Calculated properties

Q: What does rVV10 give for a neutral missing Se atom (v_{Se}) (site 2 of 2) in ZrSe2Br2 (space group C2/m) (30-atom cell, chemical potentials of the pure elements)?
A: The ΔE_f is 0.30 eV.

Task: estimate the PET-OMat-S (machine-learned potential) result for a neutral missing Cu atom (v_{Cu}) (next to 1 Ca, 12 Cu and 1 Si) in calcium copper silicide (CaCu11Si) (space group P-1) (26-atom cell, chemical potentials of the pure elements).
Answer: ΔE_f 0.86 eV

Task: estimate the DFT-LDA result for the neutral O interstitial (O_{i}) in Ca2La4As3N2 (space group I4/mmm) (33-atom cell, chemical potentials of the pure elements) (remark: doubtful: it includes the strain energy of another functional's geometry).
Answer: ΔE_f -3.32 eV

Task: estimate the r2SCAN meta-GGA result for a neutral missing Ge atom (v_{Ge}) (6-fold site) in lanthanum ruthenium germanide (LaRuGe3) (space group I4mm) (25-atom cell, chemical potentials of the pure elements).
Answer: ΔE_f 2.40 eV

Task: estimate the DFT (PBEsol) result for a neutral missing Fe atom (v_{Fe}) (next to 6 Fe and 2 Ti) in intermetallic TiFe7 (space group Im-3m) (Ti-rich limit, 32-atom supercell) (remark: doubtful).
Answer: ΔE_f 1.95 eV

Task: estimate the SOGGA result for a neutral missing O atom (v_{O}) (next to 2 Ti) in strontium tantalum titanium oxide (Sr3TaTi2O9) (space group P-3m1) (30-atom cell, chemical potentials of the pure elements) (remark: doubtful: it includes the strain energy of another functional's geometry).
Answer: ΔE_f 6.27 eV

Task: estimate the PET-OMat-S (machine-learned potential) result for a neutral missing Mn atom (v_{Mn}) (next to 1 Cr and 6 Te) in manganese titanium chromium telluride (Mn2TiCrTe6) (space group R3) (30-atom cell, chemical potentials of the pure elements).
Answer: ΔE_f 0.49 eV

Q: What does DFT (PBEsol) give for a neutral As vacancy (site 1 of 3) in Ba2Ag6As5 (space group I4/mmm) (26-atom cell, from the pure elements)?
A: The ΔE_f is 1.17 eV.

Task: estimate the DFT-LDA result for a neutral missing S atom (v_{S}) (next to 3 Cd and 1 Zn) in CdZn3S2Te2 (space group P3m1) (32-atom cell, chemical potentials of the pure elements).
Answer: ΔE_f 3.19 eV

Q: What does r2SCAN meta-GGA give for a neutral missing Te atom (v_{Te}) (next to 6 Ge) in SnGe3SeTe3 (space group R3m) (32-atom cell, chemical potentials of the pure elements)?
A: The ΔE_f is 2.25 eV.

Q: What does optPBE-vdW give for a neutral Ag-on-Zn antisite defect (Ag_{Zn}) in intermetallic LaAg3Zn2 (space group P6/mmm) (36-atom cell, chemical potentials of the pure elements) (remark: doubtful: it includes the strain energy of another functional's geometry)?
A: The ΔE_f is 0.40 eV.

Q: What does PET-MAD-S 1.6 (machine-learned potential) give for neutral interstitial C (C_{i}) in magnesium zirconium carbide (MgZr3C2) (space group P6_3/mmc) (36-atom cell, chemical potentials of the pure elements)?
A: The ΔE_f is -0.08 eV.